When Sc3InAlN5 (space group R3m) is calculated with DFT (LDA), the harmonic average of the effective mass of holes over crystal directions is 0.608 m_e. We ran TASK on TlHF<sub>2</sub> (space group #194) and found that its harmonic average of the effective mass of holes over crystal directions is 3.388 m_e. We ran GFN1-xTB (tight binding) on B<sub>6</sub>As<sub>5</sub>Sb (space group #6) and found that its harmonic average of the effective mass of holes over crystal directions is 0.202 m_e, its polycrystalline shear modulus in the Voigt-Reuss-Hill approximation is 119.4 GPa, its polycrystalline Young's modulus (Hill) is 283.6 GPa, its Poisson's ratio (Voigt–Reuss–Hill average) is 0.188 and its empirically estimated Vickers hardness is 18.03 GPa. When SrMoTeO<sub>6</sub> (space group #149) (on the lattice of SrMnTeO6) is calculated with DFT-PBEsol (remark: doubtful), the harmonic average of the effective mass of holes over crystal directions is 2.669 m_e. When AgBiTe<sub>2</sub> (space group #160) is calculated with optPBE-vdW, the harmonic average of the effective mass of holes over crystal directions is 0.269 m_e. When In<sub>3</sub>Se<sub>2</sub>S (space group #156) is calculated with optB88-vdW, the harmonic average of the effective mass of holes over crystal directions is 0.215 m_e. When CuFeBr<sub>2</sub>I<sub>2</sub> (space group #1) (-1% biaxial strain in the (010) plane) is calculated with r2SCAN+rVV10 (remark: doubtful), the harmonic average of the effective mass of holes over crystal directions is 1.596 m_e. We ran rVV10 on C<sub>3</sub>H<sub>6</sub>Cl<sub>6</sub>Si<sub>3</sub> (space group #2) and found that its harmonic average of the effective mass of holes over crystal directions is 2.700 m_e.